Calculated properties

Calculations on the etch step (*O)3Si(OH) + HF(g) → (*O)2SiF(OH) + *OH (HF breaking the Si-O back bond) on amorphous SiO2 slab with an areal density of 4.1 OH per nm² (Si site, starting Si-O bonds (Å): 1.59, 1.61, 1.64, 1.65, cell 1.45 nm²) with r²SCAN+rVV10 (remark: one patch of a glass that a learned potential made; one site of one small amorphous model; the surface is metastable, as it has a lower form) yield an interatomic Si-F distance in the activated complex (bond made by the reaction) of 1.96 angstrom, an interatomic O-H distance in the activated complex (bond made by the reaction) of 1.14 angstrom, a F-H separation at the saddle point (bond broken in the reaction) of 1.23 angstrom, a Si-O separation at the saddle point (bond broken in the reaction) of 1.74 angstrom and a lower bound on ν‡, the imaginary frequency at the saddle point of 776 cm-1.